Computed values

| Compound | Space group | System | Method | Remark | Result |
|---|---|---|---|---|---|
| Co | P63/mmc | cleavage through a sheet of Cd on Co sites in the (0001) plane, 4.78 Cd per nm² or 1 per 4 primitive cells of the plane, neutral cell, cut between atomic planes 1.98 Å apart, with Cd on the relaxed surface after cleaving | DFT (PBEsol) | - | Cd Bader charge 0.13 e; nearest Cd–Co separation 2.628 angstrom; height h_Cd above the highest host surface atom 0.93 angstrom; local magnetic moment on Cd 0.07 μ_B |
| Cd_i in amorphous Al2O3 | - | charge state +2, averaged over cells | DFT (r2SCAN) | a learned potential made the glass | Bader atomic charge of Cd at the TS of the hop 1.23 e; total spin moment at the transition state (TS) of the hop 0 μ_B; nearest-neighbour distance of Cd at the migration saddle point 2.04 angstrom; saddle-point strain energy of the amorphous network during migration 4.31 eV |